First-principles data

We ran r²SCAN+rVV10 on the band of the antisymmetric deformation of CH3 bonded to Si (6 modes per cell) at the reacting site after the step N-H* + SiMe3(NMe2) → N-SiMe3* + HNMe2 on alpha-cristobalite SiO2 (101) surface carrying 4.9 × 10¹⁴ NH2/cm² (cell area 1.6 nm²) (remark: not checked against measurements; one of several forms of this termination; the product may have lower forms) and found that its IR intensity per cell with the field normal to the surface is 3.9 km/mol.
We ran DFT-r2SCAN on a S-for-N substitution (SN) in monoclinic ordered In0.125Al0.875N (No. 8) (ordered compound, not a random alloy, Wyckoff site 2a, 4 × Al at d_avg = 1.94 Å) (remark: this charge state isn't settled) and found that its nearest-neighbour S–Al distance, charge state 0 is 2.25 Å and its sulfur displacement from the lattice site in the 0 charge state is 0.13 Å.
When interstitial F at the Σ7 (321)[-111] symmetric tilt grain boundary in CsCl-type NiAl (solute coverage 3.26 atoms/nm²) is calculated with DFT-r2SCAN (remark: the solute changed the boundary's structure), the min. F-Al interatomic distance, d_min is 1.84 Å, the Bader partial charge on the F solute is -1.02 e and the extra boundary-normal displacement of the grains compared with the clean boundary (positive = expansion) is 0.49 Å.
We ran RPBE on a single Cu adatom on the Cu_0.75Ir_0.25 surface alloy on Cu(111) (alloyed in the top layer only) (remark: the same calculation in r2SCAN+rVV10 missed its lab check on metal adatoms; the added element's arrangement is assumed) and found that its energy change on adsorbing an isolated atom on the surface (negative if bound) is -2.514 eV.
We ran DFT-r2SCAN on an As-for-Al substitution (AsAl) in w-aluminium nitride (charge state -2) and found that its net atomic charge from Bader analysis for one Al atom 3.1 Å from the center of the defect is 2.40 e, its mean Bader charge on 3 Al atoms at 3.2 Å from the defect centre is 2.40 e, its net atomic charge from Bader analysis for one N atom 3.2 Å from the center of the defect is -2.40 e, its net atomic charge from Bader analysis for one N atom 3.3 Å from the center of the defect is -2.40 e, its net atomic charge from Bader analysis for one Al atom 3.3 Å from the center of the defect is 2.40 e and its net atomic charge from Bader analysis for one Al atom 3.5 Å from the center of the defect is 2.40 e.
When the reaction Ru(dmbd)(CO)3 → C9H9O3Ru* + H* (by C-H scission, on the surface's metal atoms; Ru(dmbd)(CO)3 = tricarbonyl(2,3-dimethylbutadiene)ruthenium) on Mo(110) + (2×1)-O(3-fold hollow) at θ = 1/2 (1.12 nm² supercell) is calculated with r²SCAN+rVV10, the atoms-in-molecules (AIM) charge of the reacting Mo atom at the transition state is 0.73 e, the atoms-in-molecules (AIM) charge of the reacting C atom at the transition state is -0.06 e and the atoms-in-molecules (AIM) charge of the reacting H atom at the transition state is -0.21 e.
We ran DFT-PBEsol on ZrO2:(Gd,Nb) in the polar Pca2₁ phase, on 3.12% and 3.12% of cation sites respectively (zero stress, one Zr30GdNbO64 SQS supercell, coherent switching, oxygen moving across the cation planes, Pbcm pathway) (remark: not checked against measurements) and found that its ΔEsw (switching barrier) is 131.8 meV per formula unit, its ΔE between final and initial polarization states, E_final − E_initial, with dopants kept on their original sites is 0.3 meV per formula unit and its Psp (half the switching charge along c) is 66.3 μC/cm².
When polar orthorhombic (Pca21) HfO2 with Ga on 12.5% of the cation sites and Nb on 12.5% of the cation sites (stress-free, one quasi-random Hf24Ga4Nb4O64 cell, lowest unconstrained path found for polarization reversal in 32 formula units) is calculated with DFT-PBEsol (remark: not checked against measurements; the saddle is unconfirmed), the ΔEsw (switching barrier) is 13.0 meV per formula unit.
We ran r²SCAN+rVV10 on 3.12 cat.% Si-doped tetragonal HfO2 (P42/nmc) with 3.12% uncompensated O vacancies per O site (fully relaxed Hf31SiO62 supercell, one special quasi-random structure) and found that its Bader charge of Si (average) is 3.30 e, its Bader charge of Hf (average) is 2.66 e and its Bader charge of O (average) is -1.38 e.
When vacancy-mediated migration of Na in cubic hafnium(III) nitride (No. 225) (substitutional on the Hf site, paired with a Hf vacancy, chemical potentials limited by the elemental phases or spontaneous vacancy formation, competing compounds neglected) is calculated with optB86b-vdW on r²SCAN geometries (remark: the same calculation in r2SCAN missed its lab check; diffusion in real samples may be far faster), the activation energy of diffusion with equilibrium vacancies, Hf-rich is 5.83 eV and the activation energy of diffusion with equilibrium vacancies, N-rich is 4.18 eV.
We ran r²SCAN ΔSCF on r²SCAN+rVV10 geometries on a Hf atom (in Cl3Hf; bonded to 3 Cl, and to 3 S of the surface) of the adsorbed product of the step S-H* + HfCl4 → S-HfCl3* + HCl on zinc-blende ZnS(110), with one H2S for each top Zn, a third of them split into SH and H (coverage 0.82 per nm²) (remark: not checked against measurements; the surface is metastable, as it has a lower form; the product may have lower forms; less sure for a transition metal in a compound) and found that its initial-state contribution to the Hf 4f7/2 core-level shift relative to Hf bonded to 4 Cl in gas-phase HfCl4 is -0.68 eV.
We ran HSE06 on r²SCAN geometries on a Ga atom (bonded to 4 O; 3.92 Å from the defect) at an O vacancy holding one H (charge -1; as H on metal; the missing O was bonded to 1 In, 1 Ga and 2 Zn; nearest metals Ga at 1.9 Å, Zn at 2.0 Å, In at 2.2 Å, Zn at 2.7 Å and Ga at 3.5 Å) in amorphous InGaZnO4 of low density (5.53 g/cm³) (remark: such values missed their lab check; a learned potential made the glass; it may ionize in a larger cell; metals trap two of the electrons, and in HSE06 such forms are almost never as stable as charge +1) and found that its C_Q(⁷¹Ga) is 11.3 MHz.
We ran DFT-PBEsol on the step along [1-10] on the (110) surface of WSi2 (C11b structure, unreconstructed, one layer high, from the vicinal (1 1 -1) surface with terraces 7.8 Å wide, second lowest-energy edge termination in PBEsol at midway chemical potentials, whose least coordinated atom is Si with 5 neighbours, stoichiometric) (remark: the same calculation in r2SCAN+rVV10 missed its lab check; the unreconstructed terrace may be unstable against steps) and found that its ledge formation energy per edge repeat unit is 587 meV and its formation energy per unit length of step edge is 129.5 meV/Å.
When the ionizing collision of an electron with a free SbOCl molecule producing SbO + Cl⁺ + 2e is calculated with ωB97M-V//ωB97X-D3(BJ) (remark: not checked against measurements), the thermochemical threshold at 0 K is 16.39 eV.
We ran r²SCAN-D4//ωB97X-D3(BJ) on SeO⁻ formation by electron attachment to gas-phase SeO2 with loss of a neutral oxygen atom (remark: not checked against measurements) and found that its thermochemical threshold at 0 K is 2.77 eV.
When wurtzite Al0.67Sc0.33N with B on 16.7% of the cation sites ((0001) film at -3% biaxial strain, one quasi-random Al24Sc16B8N48 cell, uniform polarization reversal through the layered hexagonal structure) is calculated with r²SCAN+rVV10, the volume per cation site at the transition state is 20.95 Å³, the c/a ratio at the transition state is 1.590 and the calculated energy band gap (at the transition state) is 2.57 eV.
We ran r²SCAN ΔSCF on r²SCAN+rVV10 geometries on a C atom (bonded to 3 H and N; one of 3 alike) of intact adsorbed NMe3 on bare C54-TiSi2(001) (coverage 0.64 per nm²) (remark: not checked against measurements; the thin slab distorts; the surface is metastable, as it has a lower form) and found that its core-level C 1s binding-energy shift (relative to C bonded to 3 H and N in gaseous NMe3, after adding the adsorbate-free surface's work function) is -1.19 eV, its initial-state part of the C 1s shift (relative to C bonded to 3 H and N in gaseous NMe3, after adding the adsorbate-free surface's work function) is 0.96 eV and its final-state (screening) part of the C 1s shift (relative to C bonded to 3 H and N in gaseous NMe3, after adding the adsorbate-free surface's work function) is -2.15 eV.
We ran DFT-HSE06 on a Ga-for-Ti substitution (GaTi) in rutile (titanium(IV) oxide) (charge +1, spin 1, about Cs symmetry, nucleus: O with 1 Ga at 2.02 Å and 2 Ti at 2.12 to 2.13 Å, with the most spin, mean of 2 alike) and found that its ¹⁷O principal hyperfine coupling constant (smallest in magnitude) is 39.7 MHz, its intermediate-magnitude principal value of the ¹⁷O hyperfine tensor is 40.0 MHz, its ¹⁷O A-tensor eigenvalue of largest magnitude is -156 MHz and its core-polarization contribution to the ¹⁷O isotropic hyperfine coupling constant is 56.0 MHz.
We ran DFT-PBEsol on GaN (wurtzite), Sc content 41.7% of all cation sites, Sc in alternate (0001) layers only (zero stress, Ga28Sc20N48 supercell, homogeneous polarization switching via the layered hexagonal phase) (remark: the same calculation in r2SCAN+rVV10 missed its lab check; real films switch at far lower fields) and found that its intrinsic Ec from the steepest slope of the path (forward) is 17.0 MV/cm and its intrinsic coercive field from max. dE/dP along the path, backward switching is 17.0 MV/cm.
We ran LAK on r²SCAN geometries on an O atom (bonded to 1 In, 1 Ga and 2 Zn; 3.08 Å from the defect) at an O vacancy holding one H (charge -1; as H on metal; the missing O was bonded to 1 In and 3 Zn; nearest metals Zn at 1.6 Å, Zn at 1.8 Å, In at 2.0 Å, Zn at 2.2 Å and Zn at 3.1 Å) in amorphous In-Ga-Zn oxide (In:Ga:Zn = 5:1:6) (remark: such values missed their lab check; a learned potential made the glass; it may ionize in a larger cell; metals trap two of the electrons, and in HSE06 such forms are almost never as stable as charge +1) and found that its C_Q (e²qQ/h) of ¹⁷O is -3.62 MHz.
We ran DFT-r2SCAN on a Zn atom (bonded to 4 O; 3.76 Å from the defect) at an O vacancy (charge +2; the missing O was bonded to 1 In, 1 Ga and 2 Zn; nearest metals Zn at 2.0 Å, Zn at 2.3 Å, In at 2.6 Å, Ga at 2.6 Å and In at 3.3 Å) in amorphous oxide with a metal composition of In:Ga:Zn = 3:1:2 (remark: such values missed their lab check; a learned potential made the glass) and found that its ⁶⁷Zn quadrupole coupling constant (C_Q) is -28.6 MHz and its electric-field-gradient (EFG) asymmetry η is 0.82.
When the orthorhombic zirconium disilicide (110) surface (No. 63) (outer planes as cut: Si/Si/Si/Si at depths of 0.0/0.7/1.1/1.8 Å, axes: 3.7 × 14.8 × 3.7 Å) is calculated with RPBE//rev-vdW-DF2 (remark: not checked against measurements), the γ_surf (at mid-range chemical potentials) is 1.55 J m⁻².
When the surface reaction BHF2_ads → BF2_ads + H_ads on single-crystal W(110) is calculated with r²SCAN+rVV10//rev-vdW-DF2 (remark: the same calculation in rev-vdW-DF2 missed its lab check), the ETS − EIS, with the adsorbed reactant as initial state is 0.25 eV and the transition-state energy referenced to the vapor-phase reactant is -1.31 eV.
When Si on Be's site in wurtzite BeO (P63mc) (neutral) is calculated with DFT-HSE06, the on-site spring constant k_min of silicon in the most compliant direction is 25.3 eV/Å², the intermediate principal on-site spring constant k_mid of silicon is 30.5 eV/Å² and the on-site spring constant k_max of silicon in the direction of greatest stiffness is 35.0 eV/Å².